First-principles data

r2SCAN on HSE06 geometries run on α-quartz SiO₂, (Liᵢ + Zr_Si) complex, q = 0, S = 1/2, approximately C2 symmetry finished: total spin population on the Li atoms = 0.01 electrons, total spin population on the O atoms = 0.31 electrons, total spin population on the Si atoms = 0.02 electrons, total spin population on the Zr atoms = 0.66 electrons
harmonic transition-state theory on rev-vdW-DF2 run on loss of one I atom from adsorbed MoO₂I₂ to the Mo(321) surface, leaving MoO₂I* and I*, at an aluminum precoverage of 5.4 atoms per nm², surface cell area 1.11 nm² (remark: this method missed its lab check on clean surfaces' barriers; it may split as it lands; may be too fast, as any rise to the separated fragments isn't counted) finished: log₁₀ of the forward rate constant k_f (s⁻¹) at 200 °C = 10.1, log₁₀ of the forward rate constant k_f (s⁻¹) at 300 °C = 10.6, log₁₀ of the forward rate constant k_f (s⁻¹) at 400 °C = 10.9
DFT (PBEsol) run on a 3-atom Zn cluster on bare Ge(100), with buckled dimers (p(2×2)), unreacted with the surface (remark: the same calculation in r2SCAN+rVV10 missed its lab check; may include a change of the surface itself) finished: ΔE(upright or heaped − flat-lying) = 0.72 eV
binary-encounter-Bethe (BEB) theory on G0W0 levels//ωB97X-D3(BJ) run on gaseous CH2FCH2F, name: 1,2-difluoroethane (remark: not checked against measurements) finished: electron-impact ionisation rate coefficient for Maxwellian electrons at kT = 2 eV = 3.5e-17 m³/s, electron-impact ionisation rate coefficient for Maxwellian electrons at kT = 3 eV = 4.8e-16 m³/s, electron-impact ionisation rate coefficient for Maxwellian electrons at kT = 5 eV = 4.8e-15 m³/s, electron-impact ionisation rate coefficient for Maxwellian electrons at kT = 10 eV = 3.5e-14 m³/s
LAK on r2SCAN geometries run on amorphous In2O3, In atom (bonded to 6 O at 2.10 to 2.28 Å) (the higher in coupling of 2 such), defect-free, quenched sample 7 (remark: such values missed their lab check, which had only other elements; a learned potential made the glass) finished: ¹¹⁵In NMR quadrupolar coupling parameter C_Q = -130 MHz
RPBE on rescaled r2SCAN geometries run on Ti₅Si₃ (P6₃/mcm), Br at a vacancy trap on the Si sublattice, Br coordinated by 9 Ti and 2 Si, vacancy formation energy included, Br from HBr releasing H₂, removed Si referenced to elemental Si (remark: not checked against measurements) finished: energy of solution ΔE_sol (ZPE not included) = 2.81 eV, dissolution energy with r2SCAN zero-point correction = 2.82 eV
binary-encounter-Bethe (BEB) theory on Hartree-Fock orbitals with an ωB97M-V threshold run on gaseous SeCl(OSiMe3), name: chloro(trimethylsiloxo)selenium (remark: not checked against measurements) finished: total electron impact ionisation cross-section at 70 eV = 19.5 Å², total electron impact ionisation cross-section at 100 eV = 18.9 Å², total electron impact ionisation cross-section at 200 eV = 14.8 Å², total electron impact ionisation cross-section at 500 eV = 8.60 Å², total electron impact ionisation cross-section at 1000 eV = 5.18 Å²
r2SCAN with a full core hole run on a-In-Zn-O (cation ratio In:Zn = 1:2), mean spectrum of 56 random O atoms, pristine, broadened by 1 eV, energies aligned to the experimental peak of ZnO (remark: such values missed their lab check; a learned potential made the glass) finished: photon energy at which the O K-edge absorption cross section first reaches 0.25 Mb = 531.68 eV, absorption-weighted mean photon energy ⟨E⟩ at the O K edge from 528 to 548 eV = 538.40 eV, energy position of peak 1 of 2 in the O K-edge X-ray absorption near-edge structure = 533.9 eV, energy position of oxygen K-edge XANES peak 2 of 2 = 537.4 eV